Simulation summary

With HSE06, we obtain for Rb2ZrSnS4 in #15 a calculated least direct gap of 2.19 eV.
With r2SCANh, we obtain for Mg2OsH4 in Cmcm a calculated least direct gap of 2.92 eV, a calculated band gap with spin-orbit coupling of 2.26 eV, a density of 5.72 g/cm³ and an energy above competing phases of -12 meV/atom.
Calculations on LiBaYSe3 in #11 with HSE06 yield a calculated least direct gap of 2.24 eV.
With HSE06, we obtain for Li3(CN2)(N3) in #2 a calculated least direct gap of 5.43 eV.